Calculated properties

tetragonal (P42/nmc) Hf0.5Zr0.5O2 with Ba on 3.12% of the cation sites and compensating vacancies on 1.56% of the O sites, clamped to the polar phase's (001) plane at +3% biaxial strain, in its own lowest orientation, one quasi-random Zr16Hf15BaO63 cell by r²SCAN+rVV10 (remark: the tetragonal cell is distorted, and is tetragonal only on average) → mean Bader charge of Ba 1.56 e, mean Bader charge of Hf 2.72 e, mean Bader charge of Zr 2.68 e, mean Bader charge of O -1.35 e
hydroxylated monoclinic HfO2(001), with 7.6 bridging OH per nm², band of the bend of OH bonded to two Hf (the 3rd highest in wavenumber of 3 such; 2 modes per cell) at the reacting site after the step O-H* + SiMe3(NMe2) → O-SiMe3* + HNMe2, 1.1 nm² cell by r²SCAN+rVV10 (remark: not checked against measurements; the product may have lower forms) → infrared intensity (per cell, field normal to the surface) 20 km/mol
amorphous In-Zn oxide (In:Zn = 1:1), O atom (bonded to 4 In; 3.59 Å from the defect) at an O vacancy (charge +2; the missing O was bonded to 3 In; nearest metals In at 1.9 Å, In at 2.1 Å, In at 2.6 Å, Zn at 2.9 Å and Zn at 3.3 Å) by LAK on r²SCAN geometries (remark: such values missed their lab check; a learned potential made the glass) → quadrupole coupling C_Q of ¹⁷O -2.40 MHz
Ga-doped rocksalt AlN with 33.3% of the cation sites substituted, fully relaxed, single Al32Ga16N48 SQS by PBEsol → lattice constant a 4.108 Å
acid hydrolysis of the Si-N bond in the silicon oxynitride cluster model Si(NHSiH3)(OSiH3)(OH)-NHSiH3 by aqueous H3O⁺, 3 additional explicit H₂O, etchant at 1 mol L⁻¹, associative reaction path by ωB97M-V/C-PCM//B3LYP-D4 (remark: this method missed its lab check; ωB97M-V's Si-N barriers are far below those from measured etch rates) → Gibbs energy barrier at 25 °C (largest rise from the reactants or any minimum reached first) 52.3 kJ/mol, log10 of the Eyring rate per bond in s⁻¹ (25 °C, 1 mol/L of etchant) 3.6
cleavage of the SiCl3–H bond in gas-phase SiHCl3 by ωB97M-V//ωB97X-D3(BJ) (remark: not checked against measurements) → bond dissociation energy at 0 K 3.93 eV
4H-carborundum [P63mc], magnesium dopant on a silicon site, 4H phase, silicon k position, q = -2, 1×10²⁶ defects/m³, no scattering by free electrons or holes by r²SCAN + T-matrix and Boltzmann transport (remark: this method missed its lab check on dopants that give free carriers; the defect's scattering is probably a little low) → mean phonon-defect scattering rate from the force-constant change alone (2 THz) 0.078 ns⁻¹, mean phonon-defect scattering rate from the force-constant change alone (3 THz) 0.40 ns⁻¹, mean phonon-defect scattering rate from the force-constant change alone (4 THz) 1.4 ns⁻¹, mean phonon-defect scattering rate from the force-constant change alone (6 THz) 21 ns⁻¹, mean phonon-defect scattering rate from the force-constant change alone (8 THz) 140 ns⁻¹, mean phonon-defect scattering rate from the force-constant change alone (12 THz) 67 ns⁻¹
an O vacancy with added 2 H near the interface of amorphous HfO2 on amorphous InGa3Zn2O8, 0.1 Å into the amorphous HfO2 from interface 2 by HSE06 (remark: one site in one model; the passivant doesn't stay bonded at the defect) → net spin moment (charge state +4) 0.00 μB
a-Ta2O5, one Ar atom, in the limiting constriction of one cell, whose centre lies 1.24 Å from the nearest atom of the undistorted network, shortest contact 2.64 Å for Ar···O by PBE0-D3(BJ) on r²SCAN+rVV10 geometries (remark: not checked against measurements; a learned potential made the glass; bonds of the glass change; one of the path's saddles is unconfirmed, so the barrier may be too low) → barrier to permeation (highest point of the easiest path through the glass, relative to the free gas) 4.02 eV, barrier to diffusion (highest point of the easiest path through the glass, relative to the lowest site) 3.31 eV
Cl-covered Pd(110) at a coverage of 18.7 Cl atoms/nm², starting from the clean surface, 0.86 nm² supercell by r²SCAN+rVV10 (remark: a rebuilt layer, which a real surface needn't reach; its electronic state is in doubt; r2SCAN+rVV10's magnetism here may be an artefact) → mean Bader charge before the modification (surface Pd bonded to 1 Cl of the added atoms) 0.00 e, mean Bader charge after the modification (surface Pd bonded to 1 Cl of the added atoms) 0.12 e, mean length of the intact back bonds to Pd before the modification (surface Pd bonded to 1 Cl of the added atoms) 2.770 Å, mean length of the intact back bonds to Pd after the modification (surface Pd bonded to 1 Cl of the added atoms) 2.723 Å
additional tin atom in the amorphous W2N matrix, atom relaxed after insertion at the largest voids, unweighted mean over sites by r2SCAN (remark: a learned potential made the glass) → Bader charge of Sn (at the easiest hop's saddle) 0.54 e, Bader volume of Sn (at the easiest hop's saddle) 18.8 Å³, magnetic moment of Sn (at the easiest hop's saddle) 0.0 μB, distance from Sn to its nearest atom (at the easiest hop's saddle) 2.32 Å
Ti (titanium) [P63/mmc], open step along [1-100] on the (0001) surface, unreconstructed monolayer-high steps modeled by a (11-24) vicinal slab with 2.9 Å terraces, mean value for the two steps that alternate by RPBE on rescaled PBEsol geometries (remark: the same calculation in r2SCAN+rVV10 missed its lab check) → step formation energy per period 579 meV, step formation energy per length 112.8 meV/Å
V_W in a-Ru46W28N26, avg. over sites by RPBE on r²SCAN geometries (remark: not checked against measurements; a learned potential made the glass; only 2 sites gave a value; sites were chosen for an easy hop of the host's atom) → formation energy (against bulk W) 1.67 eV
wz-GaN with a cation-site B concentration of 12.5%, fully relaxed, single Ga42B6N48 SQS by r²SCAN+rVV10 → mean Born effective charge of Ga (perpendicular to c) 2.62 e, mean Born effective charge of Ga (along c) 2.76 e, mean Born effective charge of B (perpendicular to c) 2.35 e, mean Born effective charge of B (along c) 2.42 e, mean Born effective charge of N (perpendicular to c) -2.58 e, mean Born effective charge of N (along c) -2.72 e
cleavage of the BBrI–I bond in gas-phase BBrI2 by ωB97M-V//ωB97X-D3(BJ) (remark: not checked against measurements) → bond dissociation energy at 0 K 3.36 eV
gas-phase formation of WClF5 and HF from WF6 and HCl by protonolysis by PBE0-D3(BJ)//ωB97X-D3(BJ) (remark: the same calculation in ωB97M-V missed its lab check on activation energies; part of the path wasn't followed, so the barrier may be higher) → activation enthalpy at 298 K (from separated reactants, singlet path) 98.3 kJ/mol
gas-phase protolysis CoCp2 + HI → CoCpI + CpH by PBE0-D3(BJ)//ωB97X-D3(BJ) (remark: the same calculation in ωB97M-V missed its lab check on activation energies) → transition-state enthalpy at 298 K (relative to the separated reactants, doublet path, step 1 of 2) 34.4 kJ/mol
α-cristobalite SiO2(101) with 4.9 single silanols per nm², etch step (*NH)2(*O)SiF + HF(g) + HF(g) → (*NH)(*O)SiF2···*NH2 + HF(g) (HF adding across the Si-N back bond, with a second HF as the proton's relay; NH in place of two of the site's O neighbours), 1.63 nm² cell by rev-vdW-DF2//r²SCAN+rVV10 (remark: r2SCAN+rVV10 missed its lab check on barriers; a better way to the gas may need less; a higher saddle may lie on the way; the saddle covers only a later part of the step) → overall barrier (largest rise from any state to a later one, desorption included) 0.72 eV
Ti substituting for Cu at the (101)[010] symmetric tilt grain boundary in θ-CuAl2, one solute atom per 0.92 nm² by r2SCAN (remark: not checked against measurements; a lower structure of the clean boundary exists) → Rice-Wang change in the work of separation per solute atom (negative if embrittling) (solute left where the cleavage finds it) 0.03 eV, change in the work of separation per area (solute left where the cleavage finds it) 0.01 J/m², free-surface segregation energy from a substitutional site in bulk CuAl2 (negative if bound) (solute left where the cleavage finds it) -0.40 eV
hydroxylated m-ZrO2(-111) with 4.5 × 10¹⁴ bridging OH/cm², reaction C4H12NSi* + H2O → C4H13NOSi + H* at a full inhibitor layer of bis(dimethylamino)dimethylsilane (bound by SiMe2(NMe2)2 + H* → SiC4H12N* + C2H7N; 2.3 per nm²), 1.33 nm² surface unit cell, gas-phase pressure of 10 Pa by transition-state theory on r²SCAN+rVV10 (remark: this method missed its lab check on layers' densities and losses; a higher saddle may lie on the way; with estimated vibrations) → log10 of the prefactor of the reaction from the adsorbed state in s⁻¹ (250 °C) 12.3, log10 of the rate constant of the reaction from the adsorbed state in s⁻¹ (250 °C) -1.3
SiCl3CH3* → CH3* + SiCl3* on the Si-terminated HfSi(210) surface (b < c < a) by optB88-vdW//rev-vdW-DF2 (remark: not checked against measurements) → reaction energy (each species adsorbed separately) -0.59 eV
5-layer stack of WSe2 in AbA BcB CaC BcB CbC stacking, stacking listed bottom to top, anions in uppercase by optB86b-vdW (remark: not checked against measurements) → spacing between the facing atomic planes of layers 1 and 2 (from the bottom) 3.197 Å, spacing between the facing atomic planes of layers 2 and 3 (from the bottom) 3.197 Å, spacing between the facing atomic planes of layers 3 and 4 (from the bottom) 3.198 Å, spacing between the facing atomic planes of layers 4 and 5 (from the bottom) 3.188 Å
gaseous GeCl4(NHMe2), name: tetrachloro(dimethylamine)germanium by binary-encounter-Bethe (BEB) theory on Hartree-Fock orbitals with an ωB97M-V threshold (remark: not checked against measurements) → total electron-impact ionization cross section at 12 eV 0.412 Å², total electron-impact ionization cross section at 15 eV 2.54 Å², total electron-impact ionization cross section at 20 eV 7.73 Å², total electron-impact ionization cross section at 30 eV 15.2 Å², total electron-impact ionization cross section at 50 eV 21.4 Å², total electron-impact ionization cross section at 70 eV 22.7 Å²
beta-trisilicon tetranitride, tantalum dopant on a silicon site by DD-RSH-CAM (remark: this method missed its lab check on levels) → emission width at 300 K (hole capture at charge 0) 0.68 eV
a-Ga-Zn-O (cation ratio Ga:Zn = 5:1), O atom (bonded to 2 Ga and 1 Zn at 1.86 to 2.04 Å) (the higher in coupling of 2 such), pristine, quenched model 2 by LAK on r²SCAN geometries (remark: such values missed their lab check; a learned potential made the glass) → quadrupole coupling C_Q of ¹⁷O 5.20 MHz
Pd2Si (dipalladium silicide) [P-62m], (10-10) surface, outer planes as cut: Si/Pd/Pd/Si at depths of 0.0/0.3/1.5/1.9 Å by optB88-vdW//rev-vdW-DF2 (remark: not checked against measurements) → work function 4.94 eV; vs expt.: Pd2Si (P-62m): work function = 5.1 eV
AlMe3 adsorbed on GaN(0001), with H on three in four of the top Ga atoms, undissociated, 0.95 molecules/nm² by r²SCAN+rVV10 (remark: not checked against measurements; the slab has an unscreened polarization field; counts from the monomer, though the vapour can be largely dimers; a bond of the surface opens) → adsorption energy (negative if bound) -1.73 eV
amorphous Al2O3 at zero adsorbate coverage, reaction Al* + Ga(CH3)3(g) → [1 Ga in Al's place]* + Al(CH3)3(g) at a top Al atom (originally bonded to 3 O), 1.11 nm² supercell by HSE06-D3(BJ)//r²SCAN+rVV10 (remark: not checked against measurements; one patch of a glass that a learned potential made) → reaction energy of the conversion 2.11 eV
porous organosilicate glass (SiCOH) with two methyl groups to three Si (modelled as Si27C18O45H54), reaction Si-CH3 + HF → Si-F + CH4 of one molecule with one Si-CH3 bond, at one 1.84 Å bond picked for a low product, with the attacked Si bonded to 3 O and 1 C, and the leaving C to 3 H and 1 Si at angles of 109°, 111° and 113° to the bond by transition-state theory on r²SCAN+rVV10 (remark: not checked against measurements; the glass is a bond-switching model; no tunnelling or back reaction) → log10 of the prefactor in s⁻¹ (including the zero-point term, 25 °C) 13.7, log10 of the rate constant in s⁻¹ (once the molecule is beside the bond, 400 °C) 0.9, log10 of the rate per bond in s⁻¹ (in equilibrium with the gas at 1 bar, 400 °C) -4.9, log10 of the prefactor in s⁻¹ (including the zero-point term, 400 °C) 12.8, log10 of the rate constant in s⁻¹ (once the molecule is beside the bond, 900 °C) 5.7, log10 of the rate per bond in s⁻¹ (in equilibrium with the gas at 1 bar, 900 °C) -0.5
gas-phase oxidative addition Ir(EtCp) + CH4 → IrH(EtCp)(CH3) by r²SCAN-D4 on a saddle from the learned potential OrbMol-v2 (remark: not checked against measurements; DFT didn't confirm this saddle; strong spin-orbit coupling is left out) → transition-state electronic energy relative to the separated reactants (triplet path, step 1 of 2) 7.7 kJ/mol
zirconium tin carbide MAX phase, after r2SCAN structural relaxation by PBEsol → ballistic conductance per area (across the (0001) plane) 0.357 ×10¹⁵ S/m², ballistic conductance per area (across the (10-10) plane) 0.537 ×10¹⁵ S/m², ballistic conductance per area (across the (11-20) plane) 0.540 ×10¹⁵ S/m², ballistic conductance per area (across the (10-11) plane) 0.539 ×10¹⁵ S/m²
Ge (germanium) [Fd-3m], (111)[11-2] shear test under a steady hydrostatic tensile preload of 2 GPa, otherwise free to deform, stress and strain zeroed after preloading by r2SCAN (remark: not checked against measurements) → ideal shear strength (first peak of the true stress) 6.35 GPa, engineering shear strain at the peak stress 31.5 %